Simulation summary

At the HSE06-D3(BJ) on r2SCAN+rVV10 geometries level, H/SiO2 (one atom on a pristine free-standing hexagonal bilayer) (remark: r2SCAN+rVV10 missed the one such barrier measured; partly strain, at r2SCAN+rVV10's lattice constant) shows a barrier to pass through the sheet from where it lands of 0.08 eV, an energy relative to the free atom (at the transition state for passing through) of 0.05 eV, a barrier to pass through the sheet from its deepest site of 0.15 eV and an energy relative to ½ H2 (at the transition state for passing through) of 2.31 eV. According to rev-vdW-DF2, single Ru atom on freestanding monolayer 1H-TaS2 with a V_Ta defect (remark: not checked against measurements; the atom falls into the opening, which then holds it; a hop in from further out wasn't calculated; leaving the opening costs more) has a barrier to pass through the sheet from where it lands of 0.00 eV. According to r2SCAN+rVV10, one Fe atom on free-standing monolayer 1H-WS2 with one S vacancy in the upper face (remark: not checked against measurements) has a barrier to pass through the sheet from where it lands (from above) of 4.18 eV and a barrier to pass through the sheet from where it lands (from below) of 2.41 eV. According to r2SCAN+rVV10, single tin adatom on suspended monolayer ZrS2 (1T polytype) without defects (remark: not checked against measurements; assumes that the spin changes freely) has a barrier to pass through the sheet from where it lands of 4.08 eV.